{"formula": "half-Heusler VCoGe", "xc": "DFT-HSE06", "lowest optical phonon frequency at Γ (imaginary shown as negative) [cm^-1]": 262.9}
{"formula": "W2N", "sg": "P63/mmc", "xc": "HSEsol", "lowest optical phonon frequency at Γ (imaginary shown as negative) [cm^-1]": 57.65}
{"formula": "W2Mo2S7Se", "sg": "P3m1", "case": "+1.5% biaxial strain in the (0001) plane, other dimensions held", "xc": "rVV10", "lowest optical phonon frequency at Γ (imaginary shown as negative) [cm^-1]": 15.53}
{"formula": "Ag3TaTe4", "sg": "P-43m", "xc": "DFT-PBEsol", "lowest optical phonon frequency at Γ (imaginary shown as negative) [cm^-1]": 38.42, "⟨ε∞⟩": 7.477, "average κL at room temperature [W/(m K)]": 2.800, "mean κ_lat of the monoisotopic crystal at room temperature [W/(m K)]": 2.817, "static refractive index n(0) averaged over directions": 2.734, "optical birefringence (extraordinary minus ordinary)": 0.000}
{"formula": "HfSnSe4", "sg": "C2/m", "case": "on the lattice of HfSnS4", "xc": "rVV10", "lowest optical phonon frequency at Γ (imaginary shown as negative) [cm^-1]": 34.35}
{"formula": "AgGa2AsTe2", "sg": "I-4m2", "xc": "DFT-r2SCAN", "lowest optical phonon frequency at Γ (imaginary shown as negative) [cm^-1]": 31.60}
{"formula": "Sr2PtZn", "sg": "Amm2", "xc": "PET-OMAD-S (machine-learned potential)", "lowest optical phonon frequency at Γ (imaginary shown as negative) [cm^-1]": 78.93}
{"formula": "AgLi2PS4", "sg": "I-42m", "xc": "PET-OMat-S (machine-learned potential)", "lowest optical phonon frequency at Γ (imaginary shown as negative) [cm^-1]": 55.17}
{"formula": "Cu2MgGeSe4", "sg": "I-4", "xc": "SevenNet-l3i5 (machine-learned potential)", "lowest optical phonon frequency at Γ (imaginary shown as negative) [cm^-1]": 53.73}
{"formula": "Pb4GeTe5", "sg": "Immm", "xc": "PET-OMat-S (machine-learned potential)", "lowest optical phonon frequency at Γ (imaginary shown as negative) [cm^-1]": -100.1}
{"formula": "ScPdPtSn", "sg": "F-43m", "xc": "DFT-HSE06", "lowest optical phonon frequency at Γ (imaginary shown as negative) [cm^-1]": 57.15}
{"formula": "Mg2SrWO6", "sg": "C2/m", "xc": "DFT-r2SCAN", "lowest optical phonon frequency at Γ (imaginary shown as negative) [cm^-1]": -53.89, "⟨ε∞⟩": 3.696, "static refractive index n(0) averaged over directions": 1.923}